When PtSiS (P213) (temperature: 300, doping: 20) is calculated with r²SCAN, the n-type Fermi surface complexity factor N_v*K* at 10²⁰ cm⁻³ and 300 K is 7.3, the n-type PF_best/PF_worst at room temperature and the optimal doping for the best axis is 1.0, the p-type N_v*K* at room temperature and a carrier density of 10²⁰ cm⁻³ is 8.3 and the ratio of the maximum p-type power factor along the best axis to the worst-axis power factor at the same carrier concentration and 300 K is 1.0.